r2SCAN+rVV10 gives SrMnGe [P4/nmm] (at 600 K) a median mean free path (MFP) of heat-conducting phonons of 11 nm, a median group velocity v_g of the heat carriers of 2.2 km/s and a median heat-carrier lifetime of 4.7 ps. r2SCAN+rVV10 gives Ga2S3 [I4_1md] a 298 K rms displacement ⟨u_c²⟩^(1/2) of gallium atoms of 0.110 Å, a u_rms,⊥c(Ga, 298 K) of 0.109 Å, a 298 K rms displacement ⟨u_c²⟩^(1/2) of sulfur atoms of 0.112 Å and a u_rms,⊥c(S, 298 K) of 0.129 Å.